First-principles data

| crystal | system | theory | remark | result |
|---|---|---|---|---|
| gas-phase reaction Y(EtCp)3 + HF → Y(EtCp)2F + EtCpH | - | transition-state theory on r²SCAN-D4//PBE0-D3(BJ) | not checked against measurements; the reactants first form a complex; the barrier from the reactants' complex may be much higher | log10(k′/s⁻¹), with k′ the pseudo-first-order rate constant at 100 Pa co-reactant and 300 °C 6.5; log10(k′/s⁻¹), with k′ the pseudo-first-order rate constant at 100 Pa co-reactant and 400 °C 5.9 |
| pristine rhodium (111) substrate | Cl atom (in Cl2Si; bonded to Si) of reacted SiH2Cl2 (split into Cl2Si (on Rh) and 2 × H (on Rh)), adsorbate coverage of 1.01 per nm² | RPBE ΔSCF on r²SCAN+rVV10 geometries | not checked against measurements; other products may be lower | Cl 2p3/2 XPS chemical shift referenced to Cl bonded to Si in the free SiH₂Cl₂ molecule after addition of the adsorbate-free surface's work function -2.44 eV |
| surface reaction MoOBr₃_ads → MoOBr₂_ads + Br_ads on tetragonal MoSi₂(110) terminated by both Mo and Si atoms | - | rev-vdW-DF2 | - | dTS(Mo-Br), breaking bond 3.59 angstrom; imaginary frequency of the transition state (magnitude, rigid slab) 21 cm⁻¹; q_ads(TS), net Bader charge -1.33 e; ZPE(TS) − ZPE(reactant state) -0.01 eV |
| body-centered cubic Mo | grain-boundary-free, perfectly rough surfaces (p = 0), orientationally averaged | r²SCAN + a Boltzmann size-effect model | - | resistivity at 295 K for a film thickness of 5 nm 11.3 μΩ·cm; resistivity at 295 K for a film thickness of 10 nm 8.42 μΩ·cm; resistivity at 295 K for a film thickness of 20 nm 6.85 μΩ·cm; resistivity at 295 K for a film thickness of 50 nm 5.88 μΩ·cm |